Compound & Symmetry & Case & Method & Remark & Defect formation energy [eV] \\
\hline
intermetallic Au$_2$Ag$_2$SnBi & #107 & neutral Au antisite on the Bi site (AuBi), pure-element reservoirs, 30-atom supercell & DFT (PBEsol) & - & 0.36 \\
YCu$_2$Bi$_2$Te$_2$O$_4$ & #139 & neutral Cu antisite on the Te site (CuTe), pure-element reservoirs, 33-atom supercell & r2SCAN+rVV10 & doubtful: it includes the strain energy of another functional's geometry & 2.53 \\
Pt6GaGe & I-42m & neutral Ga-on-Ge antisite, 32-atom cell, from the pure elements & PET-MAD-S 1.6 (machine-learned potential) & - & -0.72 \\
Hf$_3$S$_2$Se$_3$Te & #8 & neutral Te interstitial (Te$_\text{i}$), pure-element reservoirs, 27-atom supercell & MACE-MPA-0+D3(BJ) (machine-learned potential) & - & 2.41 \\